Σ9 (221)[1-10] symmetric tilt grain boundary in diamond-cubic Si by r²SCAN → shortest Si-Si distance 2.31 Å